{"compound": "HfSSe₅Sn₂", "space_group": "Cm", "method": "rev-vdW-DF2", "ΔEf [eV atom⁻¹]": -0.7}
{"compound": "O₅Ta₂(110) surface", "space_group": "Cmmm", "system": "7.3 Å film", "method": "GGA-PBE", "remark": "doubtful: it includes the strain energy of another functional's geometry", "surface energy σ [J m-2]": 0.6}
{"compound": "TeZn", "space_group": "I4̄m2", "system": "neutral Vac_Zn defect, under +1.5% of biaxial strain in the (001) plane, 32-atom cell, Zn-rich", "method": "GGA-PBEsol", "energy of formation [eV]": 2.3}
{"compound": "NbO₅Ta", "space_group": "Pmn2₁", "method": "RPBE", "remark": "doubtful: it includes the strain energy of another functional's geometry", "ΔEf [eV atom⁻¹]": -2.6}
{"compound": "MoW3P4Br4", "system": "sheet", "method": "PW91", "remark": "doubtful", "EA [eV]": 3.0}
{"compound": "O3-CoNaO₂", "method": "r²SCAN", "calculated Eg^dir [eV]": 1.859}
{"compound": "TaTe₄W", "space_group": "P6̄m2", "system": "Sb_W defect, 1 in 4", "method": "rev-vdW-DF2", "substitution energy [eV]": 2.3}
{"compound": "Co₃Ge₂SiTi₃", "space_group": "P3", "method": "GGA-PBEsol", "unit-cell parameter a [Å]": 6.031, "length of lattice vector c [Å]": 3.726}
{"compound": "CdO", "space_group": "Fm-3m", "system": "(001) surface, 11.7 Å film", "method": "GGA-PBEsol", "electronic DOS in a window of about ±0.2 eV centered on the Fermi energy [states/eV per atom]": 0.059}
{"compound": "ZrTe2", "space_group": "P-3m1", "method": "LDA", "electronic DOS in a window of about ±0.4 eV centered on the Fermi energy [states/eV per atom]": 0.351}
{"compound": "cuprite-type Ag₂O(111) surface", "system": "11.1 Å film", "method": "HSE", "ionisation energy [eV]": 5.7}
{"compound": "Ti2PtPdSi2", "space_group": "Pmn21", "method": "GGA-PBE", "ΔEf [eV atom⁻¹]": -0.9}
{"compound": "CNNbTa", "space_group": "R3m", "system": "neutral Bᵢ defect, 28-atom cell", "method": "GGA-PBE", "electronic DOS in a window of about ±0.4 eV centered on the Fermi energy [states/eV per atom]": 0.307}
{"compound": "Ge₄Si₃", "space_group": "R3m", "system": "neutral Vac_Si defect (site 2 of 6), 42-atom cell, Ge-rich", "method": "rev-vdW-DF2", "remark": "doubtful: it includes the strain energy of another functional's geometry", "energy of formation [eV]": 2.0}
{"compound": "Al₂Cu₃Ni₃(112̄0) surface", "space_group": "R3̄m", "system": "4.1 Å film", "method": "r²SCAN+rVV10", "electronic DOS in a window of about ±0.2 eV centered on the Fermi energy [states/eV per atom]": 0.719}
{"compound": "WMoCuAl5", "space_group": "P4/mmm", "system": "Ni substituting for Cu, 1 in 4", "method": "optB88-vdW", "remark": "doubtful: it includes the strain energy of another functional's geometry", "substitution energy [eV]": 0.1}
{"compound": "rock-salt HLi(110) surface", "system": "18.3 Å film", "method": "HSE", "ionisation energy [eV]": 5.0}
{"compound": "GeO₈Si₃", "space_group": "Immm", "system": "Fe_Si defect (site 2 of 2), 1 in 9", "method": "GGA-PBE", "substitution energy [eV]": 4.3}
{"compound": "Cu₂FN", "space_group": "P4̄m2", "system": "C_N defect, 12.5% C", "method": "GGA-PBE", "electronic DOS in a window of about ±0.4 eV centered on the Fermi energy [states/eV per atom]": 0.358}
{"compound": "N₅Ti₃Zr₂(001) surface", "space_group": "C2/m", "system": "14.6 Å film", "method": "GGA-PBE", "electronic DOS in a window of about ±0.2 eV centered on the Fermi energy [states/eV per atom]": 0.443}
{"compound": "Cd₃Se₄Zn", "space_group": "P4̄3m", "method": "PBEsol+D3", "calculated electronic band gap [eV]": 0.7}
{"compound": "MoCrSi2", "space_group": "P21", "method": "SevenNet-0 (machine-learned potential)", "GH [GPa]": 30.26, "Hill-averaged Young's modulus [GPa]": 85.88, "isotropic Poisson ratio (VRH)": 0.419, "polycrystalline longitudinal sound velocity [km/s]": 5.877, "transverse elastic wave velocity in the polycrystal [km/s]": 2.193, "ΘD (elastic) [K]": 311.4}
{"compound": "Co4HfZrSi4", "space_group": "Cmmm", "method": "SevenNet-0 (machine-learned potential)", "ΔEf [eV atom⁻¹]": -0.8}
{"compound": "Pd2GeSi", "space_group": "Pm", "method": "PET-OMat-S (machine-learned potential)", "ΔEf [eV atom⁻¹]": -0.5}
{"compound": "C₂SiW", "space_group": "P6₃mc", "system": "B_C defect (4-fold site), 1 in 16", "method": "GGA-PBE", "electronic DOS in a window of about ±0.4 eV centered on the Fermi energy [states/eV per atom]": 0.379}
{"compound": "CsK3Cl4", "space_group": "R-3m", "method": "GGA-PBE", "ΔEf [eV atom⁻¹]": -2.0}
{"compound": "gray tin (Sn)", "system": "(311) face, 10.0 Å film, hydrogen-capped", "method": "PET-MAD-S 1.6 (machine-learned potential)", "γ (relative to bulk and molecular H₂) [J m-2]": 0.710}
{"compound": "Al₃Cu₂(010) surface", "space_group": "C2/m", "system": "13.1 Å film", "method": "EAM (force field)", "surface energy σ [J m-2]": 1.4}
{"compound": "MoPt2-type Pt₂V(001) surface", "system": "4.2 Å film", "method": "r²SCAN", "electronic DOS in a window of about ±0.2 eV centered on the Fermi energy [states/eV per atom]": 1.653}
{"compound": "Ca3H2I4", "space_group": "I4/mmm", "system": "(100) surface, 4.5 Å film", "method": "r²SCAN", "ionisation energy [eV]": 6.5}
{"compound": "chalcopyrite CuGaTe₂(110) surface", "space_group": "I4̄2d", "system": "8.5 Å film", "expt.": "bulk CuGaTe2 (chalcopyrite, I-42d): band gap = 1.23 eV", "method": "HSE03", "calculated Eg^dir [eV]": 1.708}
{"compound": "CdPb₄Te₅(110) surface", "space_group": "I4/m", "system": "7.1 Å film", "method": "r²SCAN", "surface energy σ [J m-2]": 0.3}